First-principles data

Pt(111)-(2×2) with 0.25 ML of O in fcc sites, Cl atom (bonded to Pt of the surface) of reacted SiMe3Cl (split into C3H9Si (on O) and Cl (on Pt)), surface concentration Γ = 0.94 nm⁻² by r2SCAN+rVV10 (remark: other products may be lower) -> Cl–Pt bond length to the surface 2.31 Å, Δz above the uppermost heavy atom of the adsorbate-free surface 1.1 Å